Computed values

At the PET-MAD-S 1.6 (machine-learned potential) level, a neutral missing Cu atom in cubic TaNi4Cu [F-43m] (24-atom cell, from the pure elements) shows a ΔEf of 1.9 eV.
At the mTASK level, a nanosheet of monoclinic BiTeSe4 [P2/m] (1 layer) shows a density of states N(E) averaged over approximately EF ± 0.2 eV of 0.571 states/eV per atom.
According to rVV10, the tetragonal IrCo (001) surface [I4_1/amd] (9.3 Å film) (remark: doubtful) has a workfunction of 5.5 eV.
According to HSE12s, cubic nickel diantimonide [Pa-3] has a calculated band gap of 0.0 eV.
According to PET-MAD-S 1.6 (machine-learned potential), an I-for-S substitution (site 1 of 2) in tetragonal Y4CS3 [I4/mmm] (1 in 12) has a substitutional energy of 3.5 eV.
At the r2SCAN+rVV10 level, a neutral missing Pt atom (site 2 of 5) in tetragonal NbMnPt14 [P4/mmm] (32-atom cell, from the pure elements) (remark: doubtful: it includes the strain energy of another functional's geometry) shows a ΔEf of 1.2 eV.
According to DFT-PBEsol, the (110) surface of Au2GaSb [I-42d] (9.6 Å film) has a nearest-neighbor distance averaged over all atoms of 2.571 Å, a film thickness measured between the outermost atomic centers of 8.897 Å and a shortest interatomic distance of 2.498 Å.
According to HSEsol, the tetragonal MgY5Sc4 (101) surface [P4/mmm] (10.2 Å film) has a workfunction of 3.3 eV.
According to DFT (LDA), the tetragonal HfTiZnGa (100) surface [I-4m2] (4.1 Å film) (remark: doubtful: it includes the strain energy of another functional's geometry) has a specific surface energy of 2.0 J m-2.
According to DFT (LDA), the orthorhombic USeTe (110) surface [Pnma] (7.3 Å film) (remark: doubtful: it includes the strain energy of another functional's geometry) has a specific surface energy of 0.9 J m-2.
At the PET-MAD-S 1.6 (machine-learned potential) level, Zr3NbTa2Au4 [Amm2] shows a bulk modulus K of 132 GPa.
According to DFT-PBEsol, monoclinic CdAl4As4S [Cm] (remark: doubtful: the result may have an error that comes from the set-up or the analysis) has an electron effective mass m* of 0.18 m0.
According to DFT-PBEsol, the tetragonal Cd2SnGeP4 (100) surface [I-4] (8.7 Å film) has an EA of 4.2 eV.
According to DFT-r2SCAN, the rhombohedral Ba2MgAu6Si (11-20) surface [R-3m] (13.5 Å film) has a density of states N(E) averaged over approximately EF ± 0.2 eV of 0.344 states/eV per atom.
At the SG4 level, the (001) surface of PdNi2Sn4 [C2/m] (15.2 Å film) (remark: doubtful: it includes the strain energy of another functional's geometry) shows a specific surface energy of 1.2 J m-2.
According to HISS, WMo2Ru5 [Fmm2] has a calculated band gap of 0.0 eV.
At the DFT-r2SCAN level, a neutral missing Ga atom (site 3 of 4) in orthorhombic Ga6P2As3Sb [Pmm2] (24-atom cell) shows an average outward movement of the atoms coordinating the defect site of -0.141 Å and a largest host-atom relaxation distance of 0.235 Å.
At the DFT-HSE06 level, the monoclinic V5Pd7 (100) surface [C2/m] (12.2 Å film) (remark: doubtful: the cells may be in different spin or electronic states, so their differences needn't come from the stated change) shows a density of states N(E) averaged over approximately EF ± 0.2 eV of 0.650 states/eV per atom.
According to optB88-vdW, Mg3CdTi4N8 [P1] (remark: doubtful: it includes the strain energy of another functional's geometry) has a ΔE_mix vs. Pna21 CdTiN2 and Pna21 MgTiN2 of 24.47 meV/atom.
According to DFT-r2SCAN, a neutral missing Ga atom (site 3 of 5) in triclinic Ga5Al3P5As3 [P1] (32-atom cell) (remark: doubtful: the moment doesn't fit the electron count, so bands are partly filled on this k-mesh) has a net spin magnetisation per cell of 0.558 μ_B and a largest on-site spin moment of 0.099 μ_B.
At the DFT-r2SCAN level, a Br-for-O substitution in perovskite LaNiO3 [R-3c] (1 in 24) shows a density of states N(E) averaged over approximately EF ± 0.4 eV of 0.114 states/eV per atom, a spin polarization around the Fermi energy of 89.67 %, a net spin magnetisation per cell of 9 μ_B and a largest on-site spin moment of 1.257 μ_B.
According to DFT-HSE06, Ca3Mg2Ga4 [C2/m] (remark: doubtful: it includes the strain energy of another functional's geometry) has a ΔHf of -0.4 eV/atom.
At the DFT-PBEsol level, the (100) surface of Cd2STe [Pmn21] (6.5 Å film) shows a specific surface energy of 0.3 J m-2.
At the DFT-r2SCAN level, a Cd-for-Cu substitution (site 1 of 4) in trigonal Pt4PdCu7 [P-3m1] (14.3% Cd) shows a density of states N(E) averaged over approximately EF ± 0.4 eV of 0.434 states/eV per atom.